First-principles data

According to hybrid DFT (HSE06), RbAmI6 (P-1) has a calculated band gap of 1.0 eV.